First-principles data

second transition state for cleavage of the Si–O bond in the SiO2 cluster model Si(OSiH3)F2-OSiH3 by OH⁻ in water, 6 further explicit waters, etchant at 1 mol/L, associative path; at this point: Si-O forms by B3LYP-D4/C-PCM => d(Si–O) for the bond to the leaving group 1.726 Å, magnitude of the imaginary wavenumber 65 1/cm, incipient Si–O bond length 2.593 Å, ∠(forming bond, bond to LG) 83 degrees
cubic yttrium oxide (space group Ia-3), Cu on the Y site, charge -2, on the Y site with 6 O at 2.25 to 2.33 Å by DFT (r2SCAN) => ⟨q_Bader⟩ over 2 Y atoms at 3.3 Å from the defect centre 2.20 e, Q_Y (Bader, single atom at r = 3.5 Å from the defect centre) 2.21 e, ⟨q_Bader⟩ over 3 Y atoms at 3.6 Å from the defect centre 2.19 e, Q_Y (Bader, single atom at r = 3.8 Å from the defect centre) 2.20 e, Q_Y (Bader, single atom at r = 4.0 Å from the defect centre) 2.20 e, Q_O (Bader, single atom at r = 4.0 Å from the defect centre) -1.47 e
Ir(111) covered by a quarter monolayer of fcc-hollow O in a (2×2) structure, band of the wag of CH2 bonded to two C (2 modes per cell) at the reacting site after the step Ru(EtCp)2 → C14H17Ru* + H* (Ru(EtCp)2 dissociates at a C-H bond of an ethyl's CH3), 1.0 nm² cell by r2SCAN+rVV10 (remark: the product may have lower forms) => participation of the named motion in the band 51 %
the aqueous oxidation of the Si-H bond of SiH(SiH3)(OH)-H (a cluster model of silicon) by peracetic acid, 3 further explicit waters, etchant at 1 mol/L, an alternative to the lowest path found, one-step oxidation by ωB97M-V/SMD//B3LYP-D4 (remark: this method missed its lab check; probably too high, as this functional overestimates saddles with a long O-O bond) => ΔG‡(25 °C, largest rise from reactants or any earlier minimum) 134.2 kJ mol⁻¹
Co substituting for Al at the Σ5 (310)[001] symmetric tilt grain boundary in L12 Al3Sc, 1.89 solute atoms per nm² by LAK + Landauer transport (remark: the same calculation in r2SCAN missed its lab check on pure metals' clean boundaries; may not be converged) => solute-induced increase in specific grain boundary resistance 0.090 fΩ m², specific resistance 1.90 fΩ m², average reflection probability R 52.3 %, Landauer–Büttiker conductance per unit area 0.2751 ×10¹⁵ S/m²
titanium aluminum nitride (TiAlN2) (space group I4_1/amd), V_N-mediated Bi_N diffusion, an ordered alloy by optB86b-vdW on r2SCAN geometries (remark: the same calculation in r2SCAN missed its lab check; diffusion in real samples may be far faster) => Ea for diffusion, equilibrium cv, vs. N2 6.28 eV
a-In-Zn-O (cation ratio In:Zn = 5:1), O atom (bonded to 4 In; 3.86 Å from the defect) at interstitial H (charge -1; as a hydroxyl; nearest metals Zn at 2.2 Å, In at 2.4 Å, In at 2.5 Å, In at 2.7 Å and In at 3.1 Å) by HSE06 on r2SCAN geometries (remark: such values missed their lab check; a learned potential made the glass; the structure isn't a minimum in HSE06; it may ionize in a larger cell; metals trap two of the electrons, and in HSE06 such forms are almost never as stable as charge +1; includes a lasting rearrangement of the glass; the sign means little, as η is near 1) => ¹⁷O quadrupolar coupling constant C_Q -1.46 MHz
the gas-phase protolysis Rh(C2H4)2Cp + CH3C(O)OH → Rh(CH3C(O)O)(C2H4)2 + CpH by transition-state theory with Eckart tunneling on PW6B95-D3(BJ)//ωB97X-D3(BJ) (remark: the same calculation in ωB97M-V missed its lab check on rates; part of the path wasn't followed, so the barrier may be higher) => log10 rate constant (cm3 molecule-1 s-1, 100 °C, high-P limit) -30.9, log10 rate constant (cm3 molecule-1 s-1, 200 °C, high-P limit) -27.8, log10 rate constant (cm3 molecule-1 s-1, 300 °C, high-P limit) -25.7, log10 rate constant (cm3 molecule-1 s-1, 400 °C, high-P limit) -24.1